an isolated Mn adatom on the bare ZrN(100) surface was studied in transition-state theory on RPBE with r2SCAN+rVV10's prefactor (remark: the same calculation in r2SCAN+rVV10 missed its lab check on barriers; the program warned about an electronic state), where its site-to-site jump frequency per path along the easiest direction at 25 °C equals 84000 s⁻¹, its site-to-site jump frequency per path along the easiest direction at 100 °C equals 3e+06 s⁻¹, its site-to-site jump frequency per path along the easiest direction at 250 °C equals 1.8e+08 s⁻¹ and its site-to-site jump frequency per path along the easiest direction at 400 °C equals 1.7e+09 s⁻¹. Within transition-state theory on PBEsol with r2SCAN+rVV10's prefactor, a single ruthenium adatom on silver (111) subjected to 1.5% in-plane biaxial compression (remark: not checked against measurements; only a scale, as the barrier is under 3 kT) is found to have a site-to-site jump frequency per path along the easiest direction at 25 °C of 5.8e+11 s⁻¹, a site-to-site jump frequency per path along the easiest direction at 100 °C of 7.1e+11 s⁻¹, a site-to-site jump frequency per path along the easiest direction at 250 °C of 9e+11 s⁻¹ and a site-to-site jump frequency per path along the easiest direction at 400 °C of 1e+12 s⁻¹. a single Pb adatom on bare TaC(100) was studied in transition-state theory on RPBE with r2SCAN+rVV10's prefactor (remark: the same calculation in r2SCAN+rVV10 missed its lab check on barriers), where its site-to-site jump frequency per path along the easiest direction at 25 °C equals 41000 s⁻¹, its site-to-site jump frequency per path along the easiest direction at 100 °C equals 1.2e+06 s⁻¹, its site-to-site jump frequency per path along the easiest direction at 250 °C equals 5.6e+07 s⁻¹ and its site-to-site jump frequency per path along the easiest direction at 400 °C equals 4.7e+08 s⁻¹. a single platinum adatom on rhodium (111) subjected to 1.5% in-plane biaxial compression was studied in transition-state theory on RPBE with PBEsol's prefactor (remark: not checked against measurements), where its site-to-site jump frequency per path along the easiest direction at 25 °C equals 1.7e+09 s⁻¹, its site-to-site jump frequency per path along the easiest direction at 100 °C equals 6.5e+09 s⁻¹, its site-to-site jump frequency per path along the easiest direction at 250 °C equals 3.1e+10 s⁻¹ and its site-to-site jump frequency per path along the easiest direction at 400 °C equals 7.4e+10 s⁻¹.